Computed values

According to r2SCAN meta-GGA, SrPtN (P4/mmm, No. 123) has a color coordinate L* of 74, a CIELAB a* of -1, a CIE b* of -1 and a C* (CIELAB color) of 2.
According to r2SCAN meta-GGA, Mg2Pd6H (Fm-3m) has a color coordinate L* of 78, a CIELAB a* of -1, a CIE b* of -4 and a C* (CIELAB color) of 5.
According to r2SCAN meta-GGA, Ca3Pd2Ga7 (R-3m, No. 166) has a color coordinate L* of 82, a CIELAB a* of -1, a CIE b* of 8 and a C* (CIELAB color) of 8.
At the r2SCAN meta-GGA level, LiCu3MnSe4 (P-43m, No. 215) shows a color coordinate L* of 50, a CIELAB a* of -4, a CIE b* of -9 and a C* (CIELAB color) of 10.
At the r2SCAN meta-GGA level, NbPt14Zn (P4/mmm, No. 123) shows a color coordinate L* of 88, a CIELAB a* of -1, a CIE b* of 4 and a C* (CIELAB color) of 4.
At the r2SCAN meta-GGA level, La8CoNi2Ir (P2/m, No. 10) shows a color coordinate L* of 76, a CIELAB a* of 2, a CIE b* of 2 and a C* (CIELAB color) of 3.
According to r2SCAN+rVV10, Ba2Ag2Br (R-3m, No. 166) has a color coordinate L* of 73, a CIELAB a* of -2, a CIE b* of 12 and a C* (CIELAB color) of 13.
According to r2SCAN meta-GGA, YAu4Zn2Al (R-3m, No. 166) has a color coordinate L* of 85, a CIELAB a* of -1, a CIE b* of 0.00 and a C* (CIELAB color) of 1.
At the r2SCAN meta-GGA level, Pt4Cu3Al (I4/mmm, No. 139) shows a color coordinate L* of 80, a CIELAB a* of 1, a CIE b* of 2 and a C* (CIELAB color) of 2.
According to r2SCAN meta-GGA, Y5RuAu4 (P4/mmm, No. 123) has a color coordinate L* of 74, a CIELAB a* of -2, a CIE b* of 14 and a C* (CIELAB color) of 14.
At the r2SCAN meta-GGA level, Li3Hg (Fm-3m, No. 225) shows a color coordinate L* of 96, a CIELAB a* of -2, a CIE b* of 5 and a C* (CIELAB color) of 6.
At the r2SCAN meta-GGA level, PtIn2 (C2/m, No. 12) shows a color coordinate L* of 81, a CIELAB a* of 2, a CIE b* of 0.00 and a C* (CIELAB color) of 2.